First-principles data

Within r²SCAN+rVV10 shifted to the HSE06 gap, LiBrO3 (P21) is found to have a RI (long-wavelength limit) of 1.69, an electronic part of the relative permittivity (εel) of 2.87, an index of refraction at 589 nm of 1.72, an optical anisotropy Δn in the long-wavelength limit of 0.235, a Δn(589 nm) of 0.251 and an Abbe number of 40.
C10H12Cl4MnN2 (P-1) was studied in r²SCAN+rVV10, where its nearest-neighbour N–H distance equals 1.03 Å, its nearest-neighbour H–C distance equals 1.08 Å and its nearest-neighbour Mn–Cl distance equals 2.34 Å.
Within r²SCAN, orthorhombic Ta2Rh5Ga (Pbam) is found to have a formation energy per atom of -0.71 eV per atom.
Within r²SCAN+rVV10, Rb5NbS4F2 (Amm2) is found to have a splitting of the top two valence bands of 0.05 eV.
Within r²SCAN, orthorhombic La2Pt4In5 (Fmmm) is found to have an ε2 at 0.5 eV excluding the intraband (Drude) term of 67, an ε2 at 0.75 eV excluding the intraband (Drude) term of 48, an ε2 at 1 eV excluding the intraband (Drude) term of 36, an ε2 at 1.25 eV excluding the intraband (Drude) term of 23, an ε2 at 1.5 eV excluding the intraband (Drude) term of 19 and an ε2 at 2 eV excluding the intraband (Drude) term of 17.
orthorhombic CaPdO3 (Pnma) was studied in HSE, where its calculated bandgap energy equals 1.56 eV.
tetragonal TaNbPdAu (P4mm) was studied in r²SCAN, where its formation energy per atom equals -0.21 eV per atom.
Hf2NbIr (P4/mmm) was studied in r²SCAN, where its ε2 at 0.5 eV excluding the intraband (Drude) term equals 87, its ε2 at 0.75 eV excluding the intraband (Drude) term equals 58, its ε2 at 1 eV excluding the intraband (Drude) term equals 48, its ε2 at 1.25 eV excluding the intraband (Drude) term equals 39, its ε2 at 1.5 eV excluding the intraband (Drude) term equals 27 and its ε2 at 2 eV excluding the intraband (Drude) term equals 16.
Cu2UO2(AsO4)2 (C2/m) was studied in HSE, where its calculated min. direct gap equals 4.09 eV and its calculated fundamental gap including spin–orbit effects equals 3.93 eV.
Fe2CoPd3 (Cmmm) was studied in r²SCAN, where its σ_abs/V for a small spherical nanoparticle in water at λ = 400–700 nm equals 14 μm²/μm³ and its σ_abs/V for a small spherical nanoparticle in water at λ = 700–1350 nm equals 4.5 μm²/μm³.
rhombohedral NaLi2InBr6 (R3) was studied in r²SCAN+rVV10, where its calculated min. direct gap equals 3.25 eV.
Within r²SCAN, Mg6Rh2Ag (P42/mnm) is found to have an average Bader volume of Mg of 6.9 Å^3, an average Bader volume of Rh of 43.9 Å^3 and an average Bader volume of Ag of 26.8 Å^3.
Sr2AgSn3 (Cm) was studied in r²SCAN, where its ε2 at 3 eV excluding the intraband (Drude) term equals 14 and its ε2 at 5 eV excluding the intraband (Drude) term equals 4.5.
Within r²SCAN, orthorhombic Mg2Zn5Ga4 (Immm) is found to have a Vzz(Mg) of 1.06 ×10²¹ V/m², an EFG asymmetry parameter η at the Mg site of 0.30, a Mg NQCC (absolute value) of 5.12 MHz, a highest zero-field quadrupole resonance frequency of the Mg nuclei of 1.51 MHz, a Vzz(Ga) of -0.83 ×10²¹ V/m² and an EFG asymmetry parameter η at the Ga site of 0.47.
Within r²SCAN+rVV10 shifted to the HSE06 gap, triclinic C20H16Cd2N10O16 (P-1) is found to have a RI at 589 nm (vibration direction 45° from b) of 1.58, a real part of the refractive index at 589 nm with the electric field 47° off the a axis of 2.08 and a n at 589 nm along the indicatrix axis 26° from the crystallographic c axis of 2.25.
Within r²SCAN, ScZr3Sb2 (I4mm) is found to have a Vzz(Sc) of -2.92 ×10²¹ V/m², an EFG asymmetry parameter η at the Sc site of 0.00, a Sc NQCC (absolute value) of 15.6 MHz and a highest zero-field quadrupole resonance frequency of the Sc nuclei of 3.33 MHz.
Within r²SCAN, La6Pb2C (Fm-3m) is found to have a formation energy per atom of -0.53 eV per atom.
Within r²SCAN, rhombohedral Tb2PtAl6Si4 (R-3m) is found to have a mean imaginary dielectric constant ε₂ due to interband transitions at wavelengths of 800 to 2500 nm of 18.
tetragonal Nb9Ni4Si (I4/mcm) was studied in r²SCAN, where its distance between nearest niobium atoms equals 2.51 Å, its distance between nearest nickel atoms equals 2.51 Å and its distance between nearest silicon atoms equals 2.51 Å.
Within r²SCAN, tetragonal Na5NdW4O16 (I41/a) (remark: 4f levels left out) is found to have a band gap pressure coefficient of -4.0 meV/GPa, a calculated ∂Eg/∂(ln V) of 0.21 eV, a calculated slope of the minimum direct gap vs. ln(V/V0) of 0.21 eV and a B of 53.6 GPa.
Within HSE, orthorhombic CdSe (Pmmn) is found to have a calculated min. direct gap of 1.61 eV and a calculated fundamental gap including spin–orbit effects of 1.54 eV. In the lab, CdSe (P63mc) shows a band gap of 1.7 eV (bulk). In the lab, CdSe (hexagonal, P63mc) shows a band gap of 1.74 eV.
hexagonal AmZn5 (P6/mmm) was studied in r²SCAN, where its formation energy per atom equals -0.26 eV per atom.
Within r²SCAN, tetragonal ScHfInGa (P4mm) is found to have an ε2 at 0.5 eV excluding the intraband (Drude) term of 48, an ε2 at 0.75 eV excluding the intraband (Drude) term of 33, an ε2 at 1 eV excluding the intraband (Drude) term of 26, an ε2 at 1.25 eV excluding the intraband (Drude) term of 22, an ε2 at 1.5 eV excluding the intraband (Drude) term of 17 and an ε2 at 2 eV excluding the intraband (Drude) term of 18.
Within r²SCAN, Mn2Al5 (C2/m) is found to have a maximum ρλ over the transport axes of 26.4 ×10⁻¹⁶ Ω m².
monoclinic C3H10Cl2N2 (P21/c) was studied in r²SCAN+rVV10, where its CBM effective mass equals 3.90 mₑ.
orthorhombic Y4AlSn3 (Pmm2) was studied in r²SCAN, where its average Bader volume of Y equals 18.4 Å^3, its average Bader volume of Al equals 29.4 Å^3 and its average Bader volume of Sn equals 37.6 Å^3.
Within r²SCAN, tetragonal MoRh5In4 (P4/mmm) is found to have a formation energy per atom of -0.39 eV per atom.
Within r²SCAN+U, orthorhombic BeGaVO4 (Cmcm) is found to have a nearest-neighbour Be–O distance of 1.60 Å, a nearest-neighbour Ga–O distance of 1.82 Å and a nearest-neighbour V–O distance of 1.96 Å.
monoclinic LaY3Ti4O12 (Pm) was studied in r²SCAN+U, where its electron effective mass at 19° from the normal to the bc plane equals 2.0 mₑ, its electron effective mass along a direction 19° from [001] equals 3.9 mₑ and its electron effective mass along the b axis equals 4.4 mₑ.
orthorhombic Sr2PtSn6 (Amm2) was studied in r²SCAN, where its formation energy per atom equals -0.51 eV per atom.
Within r²SCAN, orthorhombic MoNiP2 (Pnma) is found to have a nearest-neighbour Ni–P distance of 2.24 Å and a nearest-neighbour Mo–P distance of 2.46 Å.
Within r²SCAN+U, monoclinic SrMnF5 (C2/c) is found to have a B/G ratio of 3.09, a longitudinal wave speed cL of 5.19 km/s, a sound velocity vT (shear mode) of 2.47 km/s, a Debye velocity of 2.78 km/s, a θ_Debye of 328 K and a minimum lattice thermal conductivity of 0.88 W m-1 K-1.